DFT results

PBEsol run on Al2Ga2SbAs3 [Pmm2, #25] finished: bulk modulus = 65 GPa
PBEsol run on TiWCAs [P-6m2] finished: bulk modulus = 223 GPa
r2SCAN run on FeRuB2 [Imm2] finished: bulk modulus = 292 GPa
PET-OMAD-S (machine-learned potential) run on YRu [Pm-3m, #221] finished: bulk modulus = 111 GPa